Calculated properties

1. a regular O atom near the interface of amorphous HfO2 on amorphous InGa3Zn2O8, 4.1 Å into the amorphous InGa3Zn2O8 from interface 1, total charge +1, reaction: O-H → H on another O, sought towards the channel's middle: r²SCAN + harmonic transition-state theory (remark: one path at one site in one model; only H's modes are counted; no tunnelling; not checked against measurements) kf,H/kf,D at 125 °C 3.5, kf,H/kf,D at 400 °C 2.3
2. amorphous Al2O3, one Ne atom, at one cell's lowest site, centred 2.49 Å from the nearest atom of the undisturbed glass, closest contact Ne to Al 2.62 Å, at rest: r²SCAN+rVV10 (remark: a learned potential made the glass) harmonic vibrational frequency of the guest's highest mode with the glass atoms frozen 170 cm⁻¹, 2nd highest harmonic frequency of the guest (host atoms fixed) 160 cm⁻¹, 3rd highest harmonic eigenfrequency of the guest with the glass immobilised 120 cm⁻¹
3. gas-phase ion-pair dissociation e⁻ + Te(CF3)Cl → Te(CF3)⁺ + Cl⁻ + e⁻: PBE0-D3(BJ)//ωB97X-D3(BJ) (remark: not checked against measurements) thermochemical reaction threshold ΔE(0 K) 8.25 eV
4. GaAl7N8 (Cm), interstitial W, an ordered alloy, with the pure elements as reservoirs: HSE06 hybrid DFT (remark: a lower state may be missing; a hybrid suits this metal reservoir poorly; not checked against measurements) E_form (EF at midgap) 9.97 eV, equilibrium charge state for a mid-gap Fermi level 2 e, energy of formation for net charge +4 with the electron chemical potential at the VBM 1.44 eV, energy of formation for net charge +3 with the electron chemical potential at the VBM 2.60 eV, energy of formation for net charge +2 with the electron chemical potential at the VBM 4.74 eV, energy of formation for net charge +1 with the electron chemical potential at the VBM 7.67 eV
5. ordered Hf0.5Zr0.5O2 (Cmmm), Sb substitutional on Hf: r²SCAN with HSE06 band edges (remark: the host's gap may be too narrow; this method missed its lab check) trap level Et − Ev (+1/-1) 3.35 eV, trap depth Ec − Et (+1/-1) 1.94 eV
6. bare Mo(110) surface, N atom (bonded to 3 Mo of the surface) of adsorbed atomic N, coverage 0.89 × 10¹⁴ cm⁻²: PBEsol ΔSCF on r²SCAN+rVV10 geometries N 1s core-electron binding energy (CEBE) from EF on a scale anchored to one measured line 396.66 eV
7. the gas-phase dissociative ionization e⁻ + TaHCl2 → TaCl2 + H⁺ + 2 e⁻: ωB97M-V//ωB97X-D3(BJ) (remark: not checked against measurements; a ground state's spin is unsure) thermochemical reaction threshold ΔE(0 K) 16.60 eV
8. the gas-phase reaction CH3CH(CH3)CH(CH3)CH3 → 2 CH3CHCH3: r²SCAN+rVV10//PBE0-D3(BJ) (remark: not checked against measurements) ΔH_298K of reaction 303.7 kJ mol⁻¹
9. In-Ga-Zn oxide (amorphous, 4:1:1 metal atomic ratio), O atom (bonded to 3 In and 1 Zn; 3.83 Å from the defect) at an O vacancy (charge 0; the missing O was bonded to 3 In and 1 Zn; nearest metals Zn at 1.9 Å, In at 2.0 Å, In at 2.1 Å, In at 2.3 Å and In at 3.7 Å): LAK on r²SCAN geometries (remark: such values missed their lab check; a learned potential made the glass; it may ionize in a larger cell) C_Q(¹⁷O) -2.70 MHz
10. AlI adsorbed on the Al/Rh-terminated RhAl(110) surface: rev-vdW-DF2 (remark: this method missed its lab check) adsorption energy (negative values indicate binding) -3.10 eV, energy of formation from Al(s), HI(g) and H2(g) -2.61 eV
11. rutile GeO2 (P42/mnm), W on Ge's site, in its lowest form at each charge: HSE06 hybrid DFT (remark: not checked against measurements) shift of the defect formation energy on -1.5% hydrostatic volume change, q = +2, Fermi level pinned at the valence band maximum 165 meV, shift of the defect formation energy on +1.5% hydrostatic volume change, q = +2, Fermi level pinned at the valence band maximum -160 meV, strain-induced shift in formation energy under -2% in-plane biaxial strain on (001), q = +2, EF = E_VBM 259 meV, strain-induced shift in formation energy under +2% in-plane biaxial strain on (001), q = +2, EF = E_VBM -281 meV, formation energy relative to the unstrained crystal at -1% strain under [100] uniaxial stress, charge +2, Fermi energy at the valence band edge 22 meV, formation energy relative to the unstrained crystal at +1% strain under [100] uniaxial stress, charge +2, Fermi energy at the valence band edge -51 meV
12. a-Si3N4 surface bearing 4.3 NH2 groups and 4.3 NH groups per nm², reaction [C2H3O2]* + Mo(NMe2)4 → NMe2* + [C2H3O2]Mo(NMe2)3 (Mo(NMe2)4 = tetrakis(dimethylamido)molybdenum) at a full inhibitor layer of acetic acid (bound by AcOH + NH2* → C2H3O2* + NH3; 4.3 per nm²), less one molecule per cell,, lateral cell area: 1.16 nm²: rev-vdW-DF2//r²SCAN+rVV10 (remark: not checked against measurements; an unconfirmed saddle; its edge-sharing tetrahedra may be unusually reactive; one patch of a glass that a learned potential made; the slab has a lower form) apparent activation energy relative to the separated reactants 1.67 eV, activation barrier relative to the adsorbed state 2.34 eV
13. silicon carbide (P63mc), (5,1) DSSF on (0001), 6H polytype, Zhdanov notation read towards the Si face, fault repeat distance 45 Å: HSE06 on r²SCAN geometries (remark: a shift away from the gap comes only from the repetition) computed decrease in band gap 0.354 eV, valence-band offset relative to the perfect crystal (positive when the edge is higher) -0.006 eV, conduction band offset relative to the perfect crystal (positive upward) -0.360 eV
14. gas-phase reaction Si(NHEt)(NMe2)3 → SiH(NMe2)3 + HN=CHMe: r²SCAN-D4//PBE0-D3(BJ) (remark: not checked against measurements) enthalpy of activation, ΔH‡, at T = 298 K for one step 297.1 kJ mol⁻¹
15. aluminum nitride (P63mc), ordered substitutional alloy with Ga occupying 1/2 of the Al sites, B4 parent lattice, cell formula AlGaN2, cell symmetry P3m1, total charge 0, complete (0001) planes of Ga, [0001] tensile test under uniaxial stress conditions: r2SCAN meta-GGA transverse strain perpendicular to the loading direction and to [2-1-10] at 1% tensile strain -0.2 %, transverse strain perpendicular to the loading direction and to [2-1-10] at 2.5% tensile strain -0.4 %, transverse strain perpendicular to the loading direction and to [2-1-10] at 5% tensile strain -0.8 %, transverse strain perpendicular to the loading direction and to [2-1-10] at 7.5% tensile strain -1.0 %, transverse strain perpendicular to the loading direction and to [2-1-10] at 10% tensile strain -1.2 %, transverse strain perpendicular to the loading direction and to [2-1-10] at 12.5% tensile strain -1.3 %
16. BaAg2 (P6/mmm): PBEsol + Boltzmann transport with electron-phonon scattering (remark: the same calculation in r2SCAN missed its lab check) a-axis phonon-limited resistivity at 295 K 12.4 μΩ·cm, ρc(295 K), phonon-limited 21.6 μΩ·cm, phonon-limited electrical resistivity at 295 K from the direction-averaged conductivity 14.5 μΩ·cm, EMFP at 295 K (ρλ product / phonon-limited resistivity) 15.0 nm
17. the gas-phase dissociation Nb(NtBu)(NEt2)2⁻ → Nb(NEt2)2⁻ + NtBu: ωB97M-V//ωB97X-D3(BJ) (remark: not checked against measurements; the double hybrid and the other functionals disagree) dissociation energy at 0 K 5.52 eV
18. low quartz (silicon dioxide), Zn substitutional on Si: HSE06 hybrid DFT emission FWHM at 300 K for electron capture in charge state -1 0.74 eV
19. polar orthorhombic (Pca21) ZrO2 with Ba on 3.12% of the cation sites and compensating vacancies on 1.56% of the O sites, stress-free, one quasi-random Zr31BaO63 cell, uniform polarization reversal with oxygen crossing the cation planes, through Pbcm: r²SCAN+rVV10 (remark: this method missed its lab check; real films switch at far lower fields) intrinsic coercive field from the maximum slope of the switching path, forward 14.1 MV/cm, intrinsic coercive field from the maximum slope of the switching path, backward 14.1 MV/cm
20. In-Ga-Zn oxide (amorphous, 5:1:3 metal atomic ratio), O atom (bonded to 4 In; 2.79 Å from the defect) at interstitial H (charge +1; as a hydroxyl; nearest metals In at 2.6 Å, Zn at 2.6 Å, In at 2.6 Å, In at 2.6 Å and In at 2.7 Å): HSE06 on r²SCAN geometries (remark: such values missed their lab check; a learned potential made the glass) C_Q(¹⁷O) 1.85 MHz
21. vacant O site in amorphous Ga–Zn oxide (Ga:Zn = 1:5), mean over samples, EF = Ec, versus ½O2: r2SCAN meta-GGA (remark: a learned potential made the glass; not checked against measurements) formation plus migration energy for long-range diffusion, from the lowest-energy site, charge state +2 3.93 eV
22. bare Ru(0001), band of the in-plane vibration of H bonded to three Ru (the lower in wavenumber of 2 such; one mode per cell) at the reacting site after the step EtSH → SEt* + H* (EtSH dissociates at a bond to H), 1.0 nm² cell: r²SCAN+rVV10 (remark: such values missed their lab check in r2SCAN+rVV10; the product may have lower forms) band position (harmonic approximation) 763 cm⁻¹, harmonic wavenumber with deuterium substituted for hydrogen 540 cm⁻¹
23. an adatom of B on free-standing monolayer 2H-MoS2: r²SCAN+rVV10 + spin-orbit coupling (remark: the same atoms are lower as another defect; such values missed their lab check) trap level Et − Ev (+1/0) 0.86 eV, trap depth Ec − Et (+1/0) 0.87 eV, position of the +1/0 defect transition level relative to E_vac -5.26 eV, trap level Et − Ev (0/-1) 1.82 eV, trap depth Ec − Et (0/-1) -0.09 eV, position of the 0/-1 defect transition level relative to E_vac -4.31 eV
24. CH3N(C)CH2CH* → CH3N(C)CH2C* + H* on Al/Co-terminated CoAl(110): rev-vdW-DF2 (remark: the program warned about an electronic state) transition-state C–H bond length for the bond being broken 1.54 Å, modulus of the imaginary harmonic frequency of the transition structure on a rigid slab 648 cm⁻¹, Bader charge on the adsorbate in the transition state (net) -1.33 e, zero-point energy correction to the forward activation energy -0.09 eV